Benchmark for DyMn2Si2 (I4/mmm)

### Lattice constant c
| source | value | notes |
|---|---|---|
| DFT (PBEsol) | 10.14 Å | calculated |
| measured | 10.453 Å | ThCr2Si2 type, powder, X-ray diffraction |

### Net moment
| source | value | notes |
|---|---|---|
| hybrid DFT (HSE06) | 2.575 μB/atom | calculated |
| PBEsol+SOC | 1.625 μB/atom | calculated |
| LDA+U | 1.533 μB/atom | calculated |
| WC | 0.967 μB/atom | calculated |
| AM05+U | 1.602 μB/atom | calculated |
| DFT (PBEsol) | 1.64 μB/atom | calculated |
| DFT (r2SCAN) | 1.812 μB/atom | calculated |
| TM | 1.708 μB/atom | calculated |
| measured | 1.31 μB | saturation moment per atom, ThCr2Si2 type, powder, 4.2 K, at 20 kOe, Faraday method |

### Lattice constant a
| source | value | notes |
|---|---|---|
| DFT (PBEsol) | 3.852 Å | calculated |
| measured | 3.923 Å | ThCr2Si2 type, powder, X-ray diffraction |